The etch step (*N)2SiF2 + HF(g) + HF(g) → (*N)SiF3 + *NH + HF(g) (HF breaking the Si-N back bond, with a second HF as the proton's relay; once the site has reacted with 1 HF) on amorphous Si3N4 with 4.3 F and 4.3 NH per nm² (at the Si that starts bonded to F at 1.58, F at 1.58, N at 1.72 and N at 1.74 Å, whose 1.72 Å bond breaks, 1.16 nm² cell) was studied in RPBE//r2SCAN+rVV10 (remark: r2SCAN+rVV10 missed its lab check on barriers; its edge-sharing tetrahedra may be unusually reactive; one patch of a glass that a learned potential made; one site of one small amorphous model; the saddle covers only part of the step; the surface is metastable, as it has a lower form), where its barrier height ΔE‡ above the adsorbed pre-reaction complex equals 0.86 eV, its energy of the transition state with respect to the infinitely separated reactants equals 0.49 eV and its E_a,rev (from adsorbed products) equals 1.56 eV.
Within RPBE//r2SCAN+rVV10, the ligand transfer F* + Hhfac → hfac* + HF, which hands hfac to a top Zn atom (originally bonded to 4 F and 1 O) on F-terminated wurtzite ZnO(10-10) with 11.9 F/nm² (1.34 nm² cell) (remark: r2SCAN+rVV10 missed its lab check on barriers; a lower path may exist; the saddle may be that of another motion; the surface is metastable, as it has a lower form) is found to have a barrier height measured from the adsorbed state of -0.04 eV, an E_TS − E_separated reactants of 0.63 eV, a reverse activation barrier relative to the adsorbed products of -0.34 eV and an overall activation energy with desorption included, taken as the largest climb from any state to a later one of 0.97 eV.
Within r2SCAN+rVV10, the reaction HfCp(NMe2)3 → Hf(C5H5)(NMe2)2* + NMe2* (HfCp(NMe2)3 = (cyclopentadienyl)tris(dimethylamido)hafnium) on pristine Ru(0001) (1.01 nm² cell) (remark: this method missed its lab check on barriers; crowded by its periodic images) is found to have a barrier height measured from the adsorbed state of 0.97 eV and an energy of the transition state with respect to the separated reactants of -2.49 eV.
Within HSE06-D3(BJ)//r2SCAN+rVV10 with a ωB97M-V cluster correction, the etch step (*Si)SiF3 + HF(g) + H2O(g) → *SiH + H2O(g) + SiF4(g) (HF breaking the last Si-Si back bond, with H2O as the proton's relay; once the site has reacted with 2 HF) on Si(111), with one H on each top Si atom (1.15 nm² cell) (remark: r2SCAN+rVV10 missed its lab check on barriers; a lower path may exist) is found to have a barrier height measured from the adsorbed state of 1.31 eV, an E_TS − E_separated reactants of 0.60 eV, a reverse activation barrier relative to the adsorbed products of 2.13 eV and an overall activation energy with desorption included, taken as the largest climb from any state to a later one of 1.31 eV.
Within r2SCAN+rVV10, the reaction EtSH → SEt* + H* (by S-H scission, opening one of the surface's Si-O bonds; EtSH = ethanethiol) on amorphous SiO2 with 4.1 OH per nm² (1.45 nm² cell) (remark: this method missed its lab check on barriers; a lower path may exist; one patch of a glass that a learned potential made; the slab has a lower form) is found to have a barrier height measured from the adsorbed state of 1.77 eV and an energy of the transition state with respect to the separated reactants of 0.97 eV.
The etch step (*Ge)(*Si)GeCl2 + HCl(g) → (*Si)GeCl3 + *GeH (HCl breaking the Ge-Ge back bond; once the site has reacted with 1 HCl) on (2×1)-reconstructed Si0.5Ge0.5(100) surface with each dimer atom terminated by one chlorine atom (at the Ge that starts bonded to Cl at 2.17, Cl at 2.18, Si at 2.41 and Ge at 2.45 Å, whose 2.45 Å bond breaks, 1.22 nm² cell) was studied in r2SCAN+rVV10 (remark: this method missed its lab check on barriers; includes the strain of a crowded layer; one random arrangement of the alloy), where its barrier height ΔE‡ above the adsorbed pre-reaction complex equals 1.72 eV, its energy of the transition state with respect to the infinitely separated reactants equals 1.54 eV, its back-reaction barrier equals 1.56 eV and its overall E_a (max. rise from any state to a later state) equals 1.72 eV.
The reaction SiH(NMe2)3 → SiH(NMe2)2* + NMe2* (SiH(NMe2)3 = tris(dimethylamino)silane) on pristine Cu(111) (0.88 nm² cell) was studied in RPBE//r2SCAN+rVV10 (remark: r2SCAN+rVV10 missed its lab check on barriers), where its barrier height measured from the adsorbed state equals 1.28 eV and its energy of the transition state with respect to the separated reactants equals 2.46 eV.
The reaction N-H* + AlMe2(OiPr) → N-AlMe(OiPr)* + CH4 (first ligand exchange) on AlN(10-10), with one NH2 on each top Al and one H on each top N (0.93 nm² cell) was studied in HSE06-D3(BJ)//r2SCAN+rVV10 (remark: r2SCAN+rVV10 missed its lab check on barriers; a higher saddle may lie on the way; other bonds change too), where its ΔE‡ (from the adsorbed state) equals 1.21 eV, its E_TS − E(separated reactants) equals -0.65 eV and its E_a,rev (from adsorbed products) equals 2.11 eV.
The reaction BuCN → C5H8N* + H* (by C-H scission; BuCN = pentanenitrile) on bare Mo(110) (1.12 nm² cell) was studied in rev-vdW-DF2//r2SCAN+rVV10 (remark: r2SCAN+rVV10 missed its lab check on barriers), where its barrier height measured from the adsorbed state equals 0.77 eV and its energy of the transition state with respect to the separated reactants equals -2.67 eV.
Within rev-vdW-DF2//r2SCAN+rVV10, the reaction MoO2Cl2 → MoO2Cl* + Cl* (dissociative adsorption) on bare hexagonal La2O3(0001) (1.20 nm² cell) (remark: r2SCAN+rVV10 missed its lab check on barriers; a higher saddle may lie on the way; a lower path may exist; the saddle covers only a later part of the step) is found to have a ΔE‡ (from the adsorbed state) of 0.46 eV, an E_TS − E(separated reactants) of -1.75 eV, a reverse barrier height E_b,rev of 0.96 eV and an energetic span of the reaction path (largest rise from any state to a later one) of 0.46 eV.
Within ωB97M-V//r2SCAN+rVV10, the ligand transfer F* + TiCl4 → Cl* + TiFCl3, which hands Cl to a top Al atom (originally bonded to 4 F and 2 O) on amorphous AlOF (1.39 nm² cell) (remark: r2SCAN+rVV10 missed its lab check on barriers; a higher saddle may lie on the way; a lower path may exist; one site of one small amorphous model; the barrier may be largely the molecule's release from another site; the starting site has a lower form) is found to have a barrier height measured from the adsorbed state of 1.58 eV, an E_TS − E_separated reactants of 0.04 eV and a reverse activation barrier relative to the adsorbed products of 0.60 eV.
Within RPBE//r2SCAN+rVV10, the ligand transfer Cl* + H(Me2amd) → Me2amd* + HCl (Me2amd = N,N'-dimethylacetamidinate), which hands Me2amd to a top Mg atom (originally bonded to 5 Cl) on MgCl2(10-14) facet (1.56 nm² cell) (remark: r2SCAN+rVV10 missed its lab check on barriers; a lower path may exist; the saddle may be that of another motion) is found to have a barrier height measured from the adsorbed state of 2.12 eV, an E_TS − E_separated reactants of 1.55 eV and a reverse activation barrier relative to the adsorbed products of 0.17 eV.
Within r2SCAN+rVV10, the reaction SiH3CH3(g) → SiH2CH3* + H* (dissociative adsorption) at neighbouring atoms of two dimers in one row (bare Ge and bare Ge) on bare Ge(001)-2×1 surface (2.56 nm² cell) (remark: this method missed its lab check on barriers) is found to have a ΔE‡ (from the adsorbed state) of 0.63 eV, an E_TS − E(separated reactants) of 0.15 eV, a reverse barrier height E_b,rev of 1.59 eV and an energetic span of the reaction path (largest rise from any state to a later one) of 0.63 eV.
Within HSE06-D3(BJ)//r2SCAN+rVV10, the reaction O-H* + AlMe2Cl → O-AlMeCl* + CH4 (first ligand exchange) on hydroxylated α-Al2O3(0001), with 15.3 bridging OH per nm² (1.37 nm² cell) (remark: r2SCAN+rVV10 missed its lab check on barriers) is found to have a ΔE‡ (from the adsorbed state) of 0.67 eV, an E_TS − E(separated reactants) of -1.45 eV and an E_a,rev (from adsorbed products) of 1.50 eV.
Within RPBE//r2SCAN+rVV10, the etch step *ZrBr + HBr(g) → *ZrBr-Br + H (on 1 O) (HBr splitting its H-Br bond; once the site has reacted with 1 HBr) on ZrO2(-111) (monoclinic phase, bare surface) (1.33 nm² cell) (remark: not checked against measurements; a barrierless path may exist; a higher saddle may lie on the way; the saddle covers only a later part of the step) is found to have a forward activation barrier from an intermediate state of 0.57 eV and an E_TS − E_separated reactants of -0.02 eV.
Within r2SCAN+rVV10, the etch step *RhCl2 + *Cl → RhCl3(g) (the Rh is an adatom, and takes Cl from the terrace) on Rh(111) + 6.0 Cl nm⁻² (terrace) (0.99 nm² cell) (remark: not checked against measurements; another form of the site takes a further ligand with no barrier; its electronic state is in doubt; r2SCAN+rVV10's magnetism here may be an artefact) is found to have an E_a of 0.24 eV and a reverse activation barrier relative to the adsorbed products of 0.29 eV.
The reaction NH2* → NH* + H* (decomposition of an adsorbed fragment; the group's H moves to a surface Si atom that is two bonds from its site) at two neighbouring atoms of a step's edge (Si-NH2 and bare Si) on bilayer-stepped 4H-SiC(000-1), otherwise H-saturated (2.62 nm² cell) was studied in HSE06-D3(BJ)//r2SCAN+rVV10 with a ωB97M-V cluster correction (remark: r2SCAN+rVV10 missed its lab check on barriers), where its E_a equals 1.84 eV and its reverse barrier height E_b,rev equals 0.98 eV.
The reaction N-H* + Ru(tmm)(CO)3 → N-Ru(CO)3(tmm·H)* (Ru(tmm)(CO)3 = tricarbonyl(trimethylenemethane)ruthenium) on amorphous Si2N2O (1.7 NH2/nm², 3.4 OH/nm², 3.4 NH/nm²) (1.18 nm² cell) was studied in HSE06-D3(BJ)//r2SCAN+rVV10 (remark: r2SCAN+rVV10 missed its lab check on barriers; a lower path may exist; its edge-sharing tetrahedra may be unusually reactive; one patch of a glass that a learned potential made; the slab has a lower form), where its barrier height measured from the adsorbed state equals 1.64 eV and its energy of the transition state with respect to the separated reactants equals 0.84 eV.
The reaction RuCp2 → Ru(C5H5)* + C5H5* (dissociative adsorption) on pristine TiN(100) surface (1.16 nm² cell) was studied in r2SCAN+rVV10 (remark: this method missed its lab check on barriers; a barrierless path may exist; a higher saddle may lie on the way; its electronic state is in doubt; the saddle covers only a later part of the step), where its ΔE‡ (from the adsorbed state) equals 0.86 eV and its energetic span of the reaction path (largest rise from any state to a later one) equals 0.86 eV.
Within rev-vdW-DF2//r2SCAN+rVV10, the etch step CHF3(g) → CF2 (near the surface, with no covalent bond to it) + F (on 1 Ti) + H (on 1 O) (CHF3 breaking its C-F bond) on bare anatase TiO2(001) (1.28 nm² cell) (remark: not checked against measurements; a higher saddle may lie on the way; the saddle covers only a later part of the step) is found to have a barrier height measured from the adsorbed state of 0.59 eV, an E_TS − E_separated reactants of 0.21 eV and an effective barrier, defined as the largest rise from any state to a later state of 0.59 eV.
Within rev-vdW-DF2//r2SCAN+rVV10, the reaction Si2H6(g) → SiH3* + SiH3* (dissociative adsorption; SiH3 goes to the In atom and SiH3 to the P atom) at two top atoms that surface each other across a trough (bare In and bare P) on clean InP(110) surface (1.47 nm² cell) (remark: r2SCAN+rVV10 missed its lab check on barriers) is found to have an intrinsic activation energy (adsorbed state to transition state) of 0.83 eV, a barrier height measured from the separated reactants of 0.25 eV, an energy barrier in the reverse direction of 0.84 eV and an overall reaction barrier, taken as the largest uphill energy difference from any earlier to any later state of 0.83 eV.
Within rev-vdW-DF2 on r2SCAN+rVV10 geometries, the reaction Zr-O + H2O → Zr-OH + H-O of one molecule with one Zr-O bond in Zr2Al2O7 (amorphous) (at one 2.18 Å bond picked for a low transition state, with the attacked Zr bonded to 6 O, and the leaving O to 3 Zr at angles of 104° and 133° to the bond) (remark: barely checked against measurements; a learned potential made the glass; other bonds change too; probably about 0.2 eV too low, to judge by coupled cluster on molecules; the search is unsure in glasses with a metal; includes the molecule's move from another atom, where it may react more easily; next to no barrier is left with zero-point energy; the attacked bond doesn't fully break; a higher saddle may lie on the way) is found to have a barrier height from the molecule's lowest-energy configuration adjacent to the bond of 0.01 eV.
The reaction Mg-O + HF → Mg-F + H-O of one molecule with one Mg-O bond in MgSiO3 (amorphous) (at one 3.05 Å bond picked as typical, with the attacked Mg bonded to 5 O, and the leaving O to 2 Si at angles of 77° and 149° to the bond) was studied in r2SCAN on r2SCAN+rVV10 geometries (remark: barely checked against measurements; a learned potential made the glass; other bonds change too; probably about 0.2 eV too low, to judge by coupled cluster on molecules; the search is unsure in glasses with a metal; the attacked bond doesn't fully break), where its barrier height from the molecule's lowest-energy configuration adjacent to the bond equals 1.09 eV.